formula & case & theory & remark & result \\
\hline
monoclinic ZrO2 & zirconium-site cobalt (Co(Zr)), spin-5/2 center with charge +2 and roughly C1 symmetry & DD-PBE0 on HSE06 geometries & a lower, rearranged state exists; the ground state is unsure & total cobalt spin population 2.48 electrons; total oxygen spin population 2.56 electrons; total zirconium spin population -0.04 electrons \\
rock salt MgO & magnesium-site cobalt (Co(Mg)), charge -1, spin 1, about Oh symmetry & hybrid DFT (HSE06) & - & total cobalt spin population 1.91 electrons; total magnesium spin population -0.01 electrons; total oxygen spin population 0.10 electrons \\
anatase (TiO2) & titanium-site cobalt (Co(Ti)), spin-3/2 center with charge -2 and roughly C2 symmetry & hybrid DFT (HSE06) & - & total cobalt spin population 2.73 electrons; total oxygen spin population 0.21 electrons; total titanium spin population 0.07 electrons \\
sinoite (Si2N2O) & silicon-site cobalt (Co(Si)), spin-3/2 center with charge -2 and roughly C1 symmetry & hybrid DFT (HSE06) & - & total cobalt spin population 2.67 electrons; total nitrogen spin population 0.19 electrons; total oxygen spin population 0.09 electrons; total silicon spin population 0.06 electrons \\
diamond-cubic Ge & substitutional cobalt impurity (Co(Ge)), q = -1, S = 1, approximately C3v symmetry, experimental lattice & DD-PBE0 on HSE06 geometries & a mean over unlike nuclei or directions; sensitive to the k-mesh & total cobalt spin population 1.71 electrons; total germanium spin population 0.29 electrons \\